DFT results

According to harmonic transition-state theory on r²SCAN+rVV10//rev-vdW-DF2, the reaction BCl* + H* → HCl* + B* on W(110) (remark: the same calculation in rev-vdW-DF2 missed its lab check on barriers; the path may rise further; only an estimate, as no saddle converged) has a log10 of the forward rate coefficient in s⁻¹ per surface site at 200 °C, for unit coverages of the reactants of -6.3, a log10 of the forward rate coefficient in s⁻¹ per surface site at 300 °C, for unit coverages of the reactants of -2.7 and a log10 of the forward rate coefficient in s⁻¹ per surface site at 400 °C, for unit coverages of the reactants of -0.1.